First-principles data

compound; space group; system; method; remark; result
(100)-oriented V₂Pd₅ surface; C2/c; 12.1 Å film; DFT (r2SCAN); -; net magnetization 0.56 Bohr magnetons per atom
Ca3La4; I4/mmm; (101) surface, 3.7 Å film; DFT (r2SCAN); doubtful: the cells may differ in a second way, such as a distortion that only some of them made, so their differences needn't come from the stated change; slab thickness between the outermost nuclei 3.152 Å
Na₂Li₂PbSb₂; -; (101̄1)-cut slab, about 8 Å thick (on the ordered crystal's own axes), with In for the outermost Li; DFT (PBEsol); -; "average nearest-neighbor distance 2.986 Å; thickness between the outermost atoms 7.529 Å; separation between a replacement atom and the closest atom in the rest of the thin film 2.940 Å"
W2IrRh; P4/mmm; (110) surface, 3.9 Å film; DFT (r2SCAN); -; "average nearest-neighbor distance 2.568 Å; slab thickness between the outermost nuclei 1.762 Å; shortest interatomic distance 2.545 Å"